First-principles data

Q: What does HSE06+D3 give for KPt4Ge in P-6m2?
A: The volume is 18 Å³ per atom.

Q: What does HSE06 hybrid DFT give for cubic perovskite TlCdF3?
A: The calculated band gap is 5.5 eV.

Task: estimate the HSE06 hybrid DFT result for BaB2Se4 in Cccm.
Answer: calculated least direct gap 2.73 eV

Q: What does r2SCAN meta-GGA give for TlReO4 in P-4?
A: The density is 6.63 g/cm³, the energy above competing phases is 16 meV/atom and the cohesive energy is 5.14 eV/atom.
As measured, TlReO4 (phase not stated) has a density of 6.89 g/cm³.